Computed values

We ran HSE06 on LiSe2Si (P-1, #2) and found that its calculated Eg (direct) is 2.81 eV and its calculated energy gap including spin-orbit interaction is 2.70 eV.
We ran HSE06 on GdLi2N3Si (C2/m, #12) and found that its calculated Eg (direct) is 3.55 eV and its calculated energy gap including spin-orbit interaction is 3.30 eV.
When α-BaO8P2Sn is calculated with HSE06, the calculated Eg (direct) is 6.11 eV. Experimentally, BaO8P2Sn (C2/m) has an optical gap of 3.65 eV (UV absorption edge, UV-Vis absorption).
When LiReO4 (lithium rhenate(VII)) (Cmcm, #63) is calculated with HSE06, the calculated Eg (direct) is 5.78 eV, the theoretical density is 5.02 g/cm^3 and the signed distance to the hull of all other phases (positive above) is 25 meV per atom. Experiment gives LiReO4 (P-1) a density of 4.81 g/cm³.
We ran HSE06 on BeLiNbO3 (P3m1, #156) and found that its calculated Eg (direct) is 2.92 eV and its calculated energy gap including spin-orbit interaction is 2.87 eV.
When Al6Cd2Te11 (P2_1, #4) is calculated with HSE06, the calculated Eg (direct) is 2.17 eV and the calculated energy gap including spin-orbit interaction is 1.84 eV.
When MgO (magnesium monoxide) (I4/m, #87) is calculated with r2SCAN+U, the calculated Eg (direct) is 3.98 eV. In the lab, MgO (rock-salt, Fm-3m) shows a band gap of 8.0 eV (approximate value).
We ran HSE06 on CrGeTe3 (R-3) and found that its calculated Eg (direct) is 1.34 eV.
When WMoO6 (P21/c) is calculated with HSE06, the calculated Eg (direct) is 2.64 eV, the theoretical density is 5.59 g/cm^3 and the signed distance to the hull of all other phases (positive above) is 5 meV per atom.
When LuF3 (lutetium(III) fluoride) (P-3c1, #165) is calculated with HSE06, the calculated Eg (direct) is 10.11 eV.
When F8O5Sc6 (Cm, #8) is calculated with r2SCAN+rVV10, the calculated Eg (direct) is 4.61 eV.
We ran r2SCAN+U on BaCu4KNaO8 (P2_1/m, #11) and found that its calculated Eg (direct) is 1.54 eV.